crystal, space group, system, theory, remark, result
gas-phase reaction ZnCl(dmp) → ZnCl + dmp, -, dmp: 3-dimethylaminopropyl, CCSD(T)//PBE0-D3(BJ), not checked against measurements, bond strength as the dissociation enthalpy at T = 298 K 379.8 kJ/mol
the reaction RuH2(PF3)4* → RuH(PF3)4* + H* on Ru/Si-terminated CsCl-type RuSi(110), -, -, harmonic transition-state theory on RPBE//rev-vdW-DF2, "the reactant is unbound in this method, so this means little", log10(k_f/s⁻¹) at 200 °C 9.1; log10(k_f/s⁻¹) at 300 °C 9.8; log10(k_f/s⁻¹) at 400 °C 10.2
isolated Ru adatom on one Au layer pseudomorphic with W(110), -, -, r2SCAN+rVV10, not checked against measurements; the added element's arrangement is assumed, lowest hopping diffusion barrier 0.450 eV; exchange-mechanism migration barrier of the adatom at the surface 0.597 eV
the gas-phase ion-pair formation e⁻ + SiH2(OMe)2 → SiH(OMe)2⁺ + H⁻ + e⁻, -, -, CCSD(T)//ωB97X-D3(BJ), not checked against measurements, 0 K thermochemical threshold energy 9.65 eV
monoclinic ZrO2, P21/c, "Cl on O's site, charge +2, spin 1/2, on the O site with 3 Zr at a mean 2.09 Å, about C1 symmetry", DD-PBE0 on HSE06 geometries, this charge is never the stable one, net spin magnetization summed over all Cl sites 0.17 electrons; net spin magnetization summed over all O sites 0.86 electrons; net spin magnetization summed over all Zr sites -0.03 electrons
"Si(OEt)4 adsorbed on TiN(111), with a full layer of NH in the places of the next N", -, "coverage 0.68 × 10¹⁴ cm⁻², molecular state", r2SCAN+rVV10, not checked against measurements; an idealized termination, adsorbate binding energy E_b (more negative = stronger binding) -0.86 eV
"aqueous conversion of [Zn(C6H4N3)(H2O)5]⁺ (octahedral, singlet, ligand bound by 1 ring N) to [Zn(C6H4N3)(H2O)4]⁺ (trigonal bipyramidal, singlet, ligand bound by 1 ring N)", -, "balanced by liquid water; ligand, in any protonation state: benzotriazole", ωB97M-V/SMD//B3LYP-D4 with no outer waters, not checked against measurements, standard Gibbs energy change at 25 °C 4.4 kJ/mol
(001)-cut slab of θ-Al2O3 (C2/m) with 6 cationic layers and vacuum on both sides, -, "indexed on a 11.8 × 2.9 × 5.6 Å cell, 2×1 cell, with 2 × (O replaced by NH) on each face per 34 Å² cell", r2SCAN on r2SCAN+rVV10 geometries, not checked against measurements, "specific surface energy (mean of both faces, relative to the crystal and free NH3 and H2O at 0 K) 2.75 J/m^2; energy relative to the bulk α (corundum, R-3c) phase and free NH3 and H2O at 0 K 543.4 meV per cation; energy of the crystal that it was cut from relative to the bulk α (corundum, R-3c) phase 54.6 meV per cation; reaction energy ΔE per replacement of O with NH on the pristine film, consuming NH3 and releasing H2O (negative if favourable) 0.261 eV"